First-principles data

RPBE//r2SCAN+rVV10 gives the reaction Mg (adatom) + In (top layer) → Mg (top layer) + In (adatom) (incorporation of an adatom) on adsorbate-free InN(11-20) (1.40 nm² cell) (remark: not checked against measurements) an incorporation energy, with negative values meaning that incorporation is favored of -1.32 eV.

rev-vdW-DF2//r2SCAN+rVV10 gives the reaction As (adatom) + Si (top layer) → As (top layer) + Si (adatom) (incorporation of an adatom) on clean Si(001)-(2×1) surface, εxx = εyy = −1.5% (2.29 nm² cell) (remark: not checked against measurements) an incorporation energy, with negative values meaning that incorporation is favored of -0.39 eV.

HSE06-D3(BJ)//r2SCAN+rVV10 gives the reaction Sb (adatom) + Si (top layer) → Sb (top layer) + Si (adatom) (incorporation of an adatom) on clean Si(001)-2×1, strained by −1.5% in its plane (2.29 nm² cell) (remark: not checked against measurements) an incorporation energy, with negative values meaning that incorporation is favored of -0.34 eV.

rev-vdW-DF2//r2SCAN+rVV10 predicts that the reaction Ga (adatom) + Al (top layer) → Ga (top layer) + Al (adatom) (incorporation of an adatom) on adsorbate-free AlN(11-20) (1.07 nm² cell) (remark: not checked against measurements; includes a rearrangement of the surface) has an incorporation energy, with negative values meaning that incorporation is favored of 1.73 eV.